{"compound": "elemental silicon (Si)", "system": "Li in an interstitial position (Li_i), charge +1, defect conc. 1E20 cm-3, w/o free-carrier scattering", "method": "HSE06 (partly with r²SCAN force constants) + T-matrix and Boltzmann transport", "remark": "the same calculation in r2SCAN missed its lab check on dopants that give free carriers", "lattice thermal conductivity at 300 K (with only the defect's force-constant change, as if it had no mass) [W/(m K)]": 148}
{"compound": "gaseous Hf(NMe2)(OMe)", "system": "name: (dimethylamido)(methoxo)hafnium", "method": "binary-encounter-Bethe (BEB) theory on Hartree-Fock orbitals with an ωB97M-V threshold", "remark": "not checked against measurements; Hartree-Fock's electronic state may differ from DFT's", "peak total electron-impact ionization cross section [Å²]": 17.3, "electron energy at the peak of the ionization cross section [eV]": 70}
{"compound": "MoSi2(112) surface reaction cyclo[CH2CH2CH2CH2CHCH]* → cyclo[CH2CH2CH2CHCHCH]* + H* (tetragonal crystal structure, silicon termination)", "method": "harmonic transition-state theory on r²SCAN+rVV10//rev-vdW-DF2", "remark": "the same calculation in rev-vdW-DF2 missed its lab check on barriers", "log10 of the forward rate constant in s⁻¹ (200 °C)": 5.3, "log10 of the forward rate constant in s⁻¹ (300 °C)": 6.8, "log10 of the forward rate constant in s⁻¹ (400 °C)": 7.8, "log10 of the backward rate constant in s⁻¹ (300 °C, per site at unit coverages)": 4.8, "log10 of the reaction probability per collision from the gas (300 °C)": 0.0}
{"compound": "a-InGaZnO (In:Ga:Zn = 3:1:2)", "system": "O atom (bonded to 2 In, 1 Ga and 1 Zn; to 2 In and 1 Ga without the defect; 3.93 Å from the defect) at interstitial H (charge +1; as a hydroxyl; nearest metals Zn at 2.3 Å, Zn at 2.5 Å, Zn at 2.5 Å, In at 2.6 Å and In at 2.7 Å)", "method": "r²SCAN", "remark": "not checked against measurements; a learned potential made the glass; without the cell's charged background, about 0.2 eV higher per unit of positive charge; with the core hole its sign may differ", "initial-state O 1s binding-energy shift (relative to its element's mean in the defect-free film) [eV]": 0.08, "initial-state O 1s binding-energy shift (relative to the same atom without the defect) [eV]": 0.19}
{"compound": "amorphous HfO2 with 6.7 OH per nm²", "system": "I atom (bonded to Hf, and to Hf of the surface) of intact adsorbed HfI4, coverage 0.84 per nm²", "method": "HSE06 ΔSCF on r²SCAN+rVV10 geometries", "remark": "not checked against measurements; one small patch, and a learned potential made the glass", "core-level I 3d5/2 binding-energy shift (relative to I bonded to Hf in gaseous HfI4) [eV]": -2.73}
{"compound": "low-density non-crystalline InGaZnO4 (mass density 5.53 g/cm³)", "system": "O atom (bonded to 1 In and 2 Ga at 1.84 to 2.11 Å), defect-free quenched configuration #8", "method": "r²SCAN with semicore states", "remark": "such values missed their lab check; a learned potential made the glass", "quadrupole coupling C_Q of ¹⁷O [MHz]": 5.34}
{"compound": "SiO2 on Si(001) (model 2)", "system": "O atom (bonded to 2 Si at 1.62 to 1.64 Å with an angle of 144°; 3.5 Å from the defect's centre; 2.8 Å into the Si from the interface) at a regular Si-Si bond with added H (charge 0; spin moment 1 μB; 1.8 Å into the Si from the interface) in a stack", "method": "HSE06", "remark": "one small model of the interface; atoms move off their sites; the passivant doesn't stay bonded at the defect; the named bond stays whole, and another breaks", "intrinsic-atomic-orbital (IAO) charge of O (ground state) [e]": -0.89}
{"compound": "SiC adsorbed on Al/Sc-terminated Al3Sc(111)", "method": "optB88-vdW//rev-vdW-DF2", "remark": "the same calculation in rev-vdW-DF2 missed its lab check", "formation energy (against CH4(g), SiH4(g) and H2(g)) [eV]": 1.82}
{"compound": "bare Ru(0001) slab", "system": "reaction RuO4 → RuO4* (between the inhibitors) at a full inhibitor layer of butanethiol (bound by BuSH → C4H9S* + ½ H2; 5.7 per nm²), 1.57 nm² of surface per supercell", "method": "rev-vdW-DF2//r²SCAN+rVV10", "remark": "not checked against measurements; the adsorbed precursor is ionized, so this holds only at about one per cell; the inhibitors move aside, over an unknown barrier; the top may be a constrained point on the way into the layer", "activation barrier (from the adsorbed state) [eV]": 1.51}
{"compound": "gas-phase dissociative attachment (e + TaCl5(OH2) → H2O + TaCl5⁻)", "method": "PBE0-D3(BJ)//ωB97X-D3(BJ)", "remark": "not checked against measurements", "thermochemical threshold energy at 0 K [eV]": -1.82}
{"compound": "(V, N)-codoped Pbcn HfO2 with 3.12% of the cations replaced by V and 1.56% of the anions by N", "system": "0 GPa, Hf31VO63N quasirandom supercell, single configuration", "method": "HSE06 on r²SCAN+rVV10 geometries", "remark": "not checked against measurements", "energy relative to the polar Pca21 phase [meV per formula unit]": -13.9}
{"compound": "reaction of [Zr(OH)4(H2O)2] with NH2OH in water to give [Zr(NH2O)(OH)3(H2O)2] and H2O", "system": "ligand, in any protonation state: hydroxylamine", "method": "PBE0-D3(BJ)/SMD//B3LYP-D4 with 12 explicit outer waters", "remark": "not checked against measurements, and ωB97M-V/SMD's mean absolute error on binding constants is 1.8 log units", "log10 of the equilibrium constant at 25 °C": 3.9}
{"compound": "LiNbO3", "space_group": "R3c", "system": "LiNbO3-type structure, in uniaxial strain normal to (10-10), lateral lattice held", "method": "RPBE", "remark": "not checked against measurements; the functionals may not fail in the same way", "ideal strength in uniaxial strain (first peak of the true stress) [GPa]": 4.28, "engineering tensile strain at the peak stress [%]": 4.5}
{"compound": "Rh(111) (clean surface)", "system": "C atom (bonded to 3 H and C; one of 2 alike) of intact adsorbed Ru(EtCp)2, surface coverage 1.01 nm⁻²", "method": "r²SCAN+rVV10", "remark": "partly dissociated, with a bond stretched by over 18%", "shortest bond length C-H [Å]": 1.09, "longest bond length C-H [Å]": 1.10, "bond length C-C [Å]": 1.52, "height above the adsorbate-free surface's top heavy atom [Å]": 3.3}
{"compound": "amorphous SiO2 with 4.1 Si-CH3 groups/nm²", "system": "reaction MoCl5 → MoCl4(CH3)* + Cl* (in which the surface's Si-C bond parts, with what it took from the surface in brackets), 1.45 nm² of surface per supercell", "method": "r²SCAN+rVV10", "remark": "one patch of a glass that a learned potential made; the slab may have a lower form", "Cl-Si distance at the transition state (a bond that the reaction forms) [Å]": 2.63, "Si-C distance at the transition state (a bond that the reaction breaks) [Å]": 2.36, "lower bound on the transition state's imaginary frequency [cm-1]": 125, "zero-point correction to the transition-state energy (relative to the separated reactants) [eV]": 0.00}
{"compound": "layered hexagonal AlN doped with 33.3 cat% Sc, held flat", "system": "εxx = εyy = -3% referred to the wurtzite phase's (0001) plane, one SQS realization, Al32Sc16N48", "method": "LDA", "remark": "the same calculation in HSE06 missed its lab check", "calculated band gap (counting any defect levels) [eV]": 1.25}
{"compound": "the gas-phase dissociative electron attachment e⁻ + SiMe2(OH) → SiMe2 + OH⁻", "method": "CCSD(T)//ωB97X-D3(BJ)", "remark": "not checked against measurements", "thermochemical threshold energy at 0 K [eV]": 2.51}
{"compound": "hydroxylated anatase TiO2(001), OH_t density = 4.7 nm⁻² (t = terminal)", "system": "reaction O-H* + O-TiCl3* → (O)2TiCl2* + HCl (later ligand exchange; following O-H* + TiCl4 → O-TiCl3* + HCl; the grafted Ti is bonded to one O and one OH of the surface), slab model with a 1.28 nm² lateral cell", "method": "r²SCAN+rVV10", "Bader charge of the reacting O atom at the transition state [e]": -1.16, "Bader charge of the reacting H atom at the transition state [e]": 0.50, "Bader charge of the reacting Ti atom at the transition state [e]": 2.19, "Bader charge of the reacting Cl atom at the transition state [e]": -0.54}
{"compound": "beta-gallia", "space_group": "C2/m", "system": "N–H defect pair (N_O–H_i), charge 0, at a 3-fold site of O, Cs symmetry, local vibrational mode: the 3rd highest of 3, a bend or wag of H across its bond to N", "method": "r²SCAN", "isotope shift of the harmonic wavenumber (D in place of the defect's H) [cm-1]": -302.8, "harmonic H/D wavenumber ratio (D in place of the defect's H)": 1.340, "isotope shift of the harmonic wavenumber (¹⁵N in place of ¹⁴N at the defect's N) [cm-1]": -2.1}
{"compound": "wurtzite AlN co-doped with Mg (25% of cation sites) and Ge (25% of cation sites)", "system": "0 GPa, Al24Mg12Ge12N48 quasirandom supercell, single configuration", "method": "r²SCAN+rVV10", "mean Born effective charge of Al (perpendicular to c) [e]": 2.57, "mean Born effective charge of Al (along c) [e]": 2.69, "mean Born effective charge of Mg (perpendicular to c) [e]": 1.84, "mean Born effective charge of Mg (along c) [e]": 1.99, "mean Born effective charge of Ge (perpendicular to c) [e]": 3.05, "mean Born effective charge of Ge (along c) [e]": 3.16}
{"compound": "O vacancy close to the o-Hf0.5Zr0.5O2(100)/a-SiO2 heterointerface", "system": "distance to interface 2 = 5.8 Å, in a-SiO2, Si coordination number 2", "method": "HSE06", "remark": "one site in one model; a metastable level; this method missed its lab check", "transition level above valence band of amorphous SiO2 (+1/0) [eV]": 1.45, "transition level below conduction band of amorphous SiO2 (+1/0) [eV]": 6.02}
{"compound": "gas-phase ion-pair formation e⁻ + C5Me5H → C9H13⁺ (SMILES CC1=C(C)C(C)=C(C)[CH]1) + CH3⁻ + e⁻", "system": "parent molecule: pentamethylcyclopentadiene", "method": "r²SCAN-D4//ωB97X-D3(BJ)", "remark": "not checked against measurements; a ground state's spin is unsure", "thermochemical threshold energy at 0 K [eV]": 9.54}
{"compound": "rock salt GaN with Ca on 25% of the cation sites and Ti on 25% of the cation sites", "system": "stress-free, one quasi-random Ga24Ca12Ti12N48 cell", "method": "LDA", "remark": "the same calculation in r2SCAN+rVV10 missed its lab check", "energy relative to the wurtzite phase [meV per formula unit]": 200.8}
{"compound": "amorphous InZnO_x (In/Zn = 2/1)", "system": "O atom (bonded to 3 In and 1 Zn; 3.05 Å from the defect) at an O vacancy (charge 0; the missing O was bonded to 3 In; nearest metals In at 1.6 Å, In at 2.0 Å, In at 2.3 Å, In at 3.6 Å and In at 3.6 Å)", "method": "r²SCAN", "remark": "such values missed their lab check; a learned potential made the glass; it may ionize in a larger cell", "quadrupole coupling C_Q of ¹⁷O [MHz]": -2.88, "field-gradient asymmetry η": 0.49}
{"compound": "Y single atom on defective free-standing 1H-TaS2 monolayer with one missing Ta atom", "method": "RPBE on rev-vdW-DF2 geometries", "remark": "not checked against measurements; a trap on the path costs more to leave; leaving the opening costs more", "barrier to pass through the sheet from where it lands [eV]": 0.10}
{"compound": "cobalt monosilicide (CoSi)", "space_group": "P213", "system": "freestanding 1.1-nm-thick (100)-oriented thin film, 20 atomic layers thick, Co/Si termination on both sides, each cut 0.87 Å above the adjacent Co/Si layer, ordered H adsorption on the top side at a coverage of 5.2 atoms/nm²", "method": "RPBE on rescaled r²SCAN geometries", "remark": "functionals differ widely on its moments", "largest atomic magnetic moment [μB]": 0.79, "lowest atomic magnetic moment (negative if opposed to the largest) [μB]": -0.04, "net sum of the atomic magnetic moments (per 21-atom cell) [μB]": 1.44}
{"compound": "Pca2_1 Hf0.5Zr0.5O2 (101) slab in vacuum (8 cation layers)", "system": "polar axis c, Hf and Zr in alternate planes, with 1 × (O replaced by N on the positive face and O replaced by F on the negative face) per 37 Å² cell", "method": "one-shot HSE06 on r²SCAN+rVV10 orbitals and geometries", "remark": "this method missed its lab check; the k-mesh can miss a band edge", "ionisation energy (from the bulk band edge, polarization's positive face) [eV]": 7.56, "ionisation energy (from the bulk band edge, polarization's negative face) [eV]": 8.18}
{"compound": "W(110) (clean surface)", "system": "surface W atom (bonded to H and 10 W, and to C of the adsorbate; 0.1 Å above the adsorbate-free surface's top heavy atom; one of 4 alike) beside intact adsorbed RuCp2, surface coverage 0.88 nm⁻²", "method": "PBEsol ΔSCF on r²SCAN+rVV10 geometries", "remark": "its lab check passed, but had no case like this; partly dissociated, with a bond stretched by over 18%", "core-level W 4f7/2 binding energy (from the Fermi level, calibrated to one measured line) [eV]": 31.29, "core-level W 4f7/2 binding-energy shift (relative to the substrate's own line) [eV]": -0.10}
{"compound": "intermediate in the gas-phase exchange of ligands between MoI4 and AlH3 to give MoHI3 and AlH2I", "system": "triplet, with both the old and the new bonds, off the path", "method": "PBE0-D3(BJ)//ωB97X-D3(BJ)", "remark": "not checked against measurements", "enthalpy at 298 K relative to the separated reactants [kJ/mol]": -114.3}
{"compound": "titanium diboride (TiB2)", "space_group": "P6/mmm", "system": "Si diffusion by exchange with a vacancy, substituting for Ti, as a complex with a vacant Ti site", "method": "optB86b-vdW on r²SCAN geometries", "remark": "not checked against measurements; an upper bound; activation energies built on it missed their lab check", "migration barrier (within the (001) plane) [eV]": 4.79, "upper bound on the migration barrier (in all three dimensions) [eV]": 8.91, "top of the highest hop in which the guest moves (above the lowest guest-vacancy pair) [eV]": 0.19}
{"compound": "Al(CH3)2Br adsorbed on the Mo (111) facet", "method": "RPBE//rev-vdW-DF2", "remark": "the same calculation in rev-vdW-DF2 missed its lab check", "adsorption energy (negative if bound) [eV]": -2.18, "formation energy (against Al(s), HBr(g), CH4(g) and H2(g)) [eV]": -1.93}
{"compound": "amorphous GaZnO_x (Ga/Zn = 2/1)", "system": "O atom (bonded to 1 Ga and 2 Zn at 1.82 to 1.96 Å), defect-free quenched configuration #2", "method": "HSE06 on r²SCAN geometries", "remark": "such values missed their lab check; a learned potential made the glass", "quadrupole coupling C_Q of ¹⁷O [MHz]": 6.19}